We ran HSE on Pt_{i} in zincblende gallium monoarsenide [F-43m, no. 216] (in its lowest form at each charge) and found that its E(1+/0) - E_VBM is 0.23 eV, its d(E_T − E_V)/dp, +1/0 level is -24 meV/GPa and its pressure derivative of the (+1/0) level depth below the conduction-band minimum is 141 meV/GPa.
We ran DD-r2SCAN on a Mg_{Si}-Mg_{Si} pair in quartz (silicon(IV) oxide) [P3221, no. 154] (in its lowest form at each charge) (remark: not checked against measurements) and found that its E(0/1-) - E_VBM is 4.45 eV.
When an excess Ni atom in non-crystalline Hf2Si2O5N2 (mean over cells' lowest sites) is calculated with PBEsol on r2SCAN geometries (remark: not checked against measurements; a learned potential made the glass), the E(2+/0) - E_VBM is 0.91 eV and the E(0/1-) - E_VBM is 2.87 eV.
We ran HSE on an As_{N}-Cd_{Ga} pair in α-gallium mononitride (in its lowest form at each charge) (remark: the pair may not be bound; its two charges lie on unlike sites or axes; not checked against measurements) and found that its E(0/1-) - E_VBM is 1.59 eV, its d(E_T − E_V)/dp, 0/-1 level is 9 meV/GPa and its pressure derivative of the (0/-1) level depth below the conduction-band minimum is 29 meV/GPa.
When Au_{Ga} in monoclinic gallium sesquioxide (on the Ga site with 6 O neighbours at a mean 2.00 Å, net spin 1 μB at charge +1 and 0 μB at charge 0) is calculated with HISS (remark: this method missed its lab check), the E(1+/0) - E_VBM is 2.42 eV and the E_CBM - E(1+/0) is 2.97 eV.
When Ag_{B} in zincblende boron monoarsenide is calculated with r2SCAN with HSE06 band edges (remark: less sure for a partly filled d or f shell), the E(0/1-) - E_VBM is 0.95 eV and the E_CBM - E(0/1-) is 0.88 eV.
When a B_{C}-Ga_{Si} pair in 4H-carborundum (in its lowest form at each charge) is calculated with HSE (remark: not checked against measurements), the E(0/1-) - E_VBM is 1.10 eV, the d(E_T − E_V)/dp, 0/-1 level is 1 meV/GPa and the pressure derivative of the (0/-1) level depth below the conduction-band minimum is 2 meV/GPa.
When N_{i} in MgZnO2 [Pmc21, no. 26] (an ordered alloy) is calculated with HSE (remark: a lower state may be missing; the host's gap may be too narrow; this method missed its lab check), the E(3+/1+) - E_VBM is 0.77 eV, the E_CBM - E(3+/1+) is 3.09 eV, the E(1+/0) - E_VBM is 2.39 eV, the E_CBM - E(1+/0) is 1.48 eV, the E(0/1-) - E_VBM is 3.59 eV and the E_CBM - E(0/1-) is 0.28 eV.
When interstitial Fe in Al7BN8 [Cm] (an ordered alloy) is calculated with DD-RSH-CAM (remark: a lower state may be missing; less sure for a partly filled d or f shell; the carriers may be the host's own; a charge may not be stable; this method missed its lab check), the E(2-/3-) - E_VBM is 5.34 eV and the E_CBM - E(2-/3-) is 0.55 eV.
We ran HSE06 + a hydrogenic model with r2SCAN's band mass on Er_{Cd} in hexagonal cadmium monosulfide (remark: this method missed its lab check; 4f levels left out) and found that its E(1+/0) - E_VBM is 2.20 eV and its E_CBM - E(1+/0) is 0.03 eV.
We ran PBEsol on r2SCAN geometries on an excess Pd atom in non-crystalline HfO2 (mean over cells' lowest sites) (remark: not checked against measurements; a learned potential made the glass; an electronic state is unsure) and found that its E(0/1-) - E_VBM is 3.44 eV.
When Mo_{Al} in corundum (aluminum(III) oxide) (net spin 0 μB at charge -3 and 1 μB at charge -4, in a metastable form at charge -3) is calculated with r²SCAN (remark: a lower electronic state was found; an unsure charge correction; this method missed its lab check), the E(3-/4-) - E_VBM is 5.63 eV and the E_CBM - E(3-/4-) is 1.52 eV.
We ran rev-vdW-DF2 on complex of Cr_Mo and a nearby H adatom in unsupported monolayer 2H-MoSe2 (remark: the same atoms are lower as another defect; such values missed their lab check) and found that its E(1-/2-) - E_VBM is 2.27 eV, its E_CBM - E(1-/2-) is -0.78 eV and its vacuum-aligned ε(-1/-2) is -3.26 eV.
We ran r2SCAN with HSE06 band edges on La_{Zr} in m-zirconium(IV) oxide (remark: less sure for a partly filled d or f shell; the host's gap may be too narrow; this method missed its lab check) and found that its E(1+/1-) - E_VBM is 0.97 eV and its E_CBM - E(1+/1-) is 4.24 eV.
When Ti interstitial in hydrogenated amorphous silicon carbonitride (a-SiCN:H, 39 at.% H) (mean over cells' lowest sites) is calculated with PBEsol on r2SCAN geometries (remark: not checked against measurements; the glass is a bond-switching model; inside a band), the E(3+/2+) - E_VBM is -0.50 eV.
We ran DD-r2SCAN on a N_{Si}-Se_{Si} pair in diamond cubic elemental silicon (net spin 0 μB at charge +1 and 1 μB at charge 0) (remark: depends on the cell's size) and found that its E(1+/0) - E_VBM is 1.00 eV and its E_CBM - E(1+/0) is 0.15 eV.
When Na_{Ca} in calcium difluoride [Fm-3m, no. 225] (net spin 1 μB at charge 0 and 0 μB at charge -1) is calculated with r²SCAN (remark: this method missed its lab check), the E(0/1-) - E_VBM is 0.26 eV and the E_CBM - E(0/1-) is 7.78 eV.
We ran r²SCAN on H_{i} in cuprite red copper oxide (net spin 1 μB at charge 0 and 0 μB at charge -1, in a metastable form at charge 0) (remark: this method missed its lab check) and found that its E(0/1-) - E_VBM is 0.34 eV and its E_CBM - E(0/1-) is 0.46 eV.
When an Al_{C}-Va_{C} pair in cubic diamond (carbon) (net spin 2 μB at charge -1 and 1 μB at charge -2) is calculated with r²SCAN (remark: this method missed its lab check), the E(1-/2-) - E_VBM is 2.41 eV and the E_CBM - E(1-/2-) is 1.95 eV.
We ran r2SCAN+rVV10 with HSE06 band edges + a hydrogenic model with r2SCAN's band mass on Li_{i} in indium monoantimonide-I (remark: an unsure finite-size correction; a lower state may be missing; spin-orbit coupling matters here, and is left out; this method missed its lab check) and found that its E(1+/0) - E_VBM is 0.36 eV and its E_CBM - E(1+/0) is 0.00 eV.
We ran r²SCAN on Al on B's site in h-BN [P63/mmc] (net spin 1 μB at charge -1 and 0 μB at charge -2) (remark: one charge is never the lowest (negative U); this method missed its lab check) and found that its E(1-/2-) - E_VBM is 4.61 eV and its E_CBM - E(1-/2-) is 0.17 eV.
We ran r2SCAN+rVV10 + SOC on an adatom of Ta on free-standing monolayer 2H-WS2 (remark: such values missed their lab check) and found that its E(2+/1+) - E_VBM is -0.91 eV, its E_CBM - E(2+/1+) is 2.62 eV and its vacuum-aligned ε(+2/+1) is -6.63 eV.
When Re_{Ta} in anosovite-type tritantalum pentanitride (on the 8f site with 6 N neighbours at a mean 2.09 Å) is calculated with HSE (remark: spin-orbit coupling matters here, and is left out; less sure for a partly filled d or f shell), the E(2+/1+) - E_VBM is 1.35 eV, the E_CBM - E(2+/1+) is 0.92 eV, the E(1+/0) - E_VBM is 1.69 eV, the E_CBM - E(1+/0) is 0.58 eV, the E(0/1-) - E_VBM is 2.02 eV and the E_CBM - E(0/1-) is 0.26 eV.
When Mo_{i} in monoclinic hafnium(IV) oxide [P21/c, no. 14] is calculated with HSE (remark: a lower state may be missing; less sure for a partly filled d or f shell; the host's gap may be too narrow; this method missed its lab check), the E(1-/2-) - E_VBM is 5.40 eV and the E_CBM - E(1-/2-) is 0.33 eV.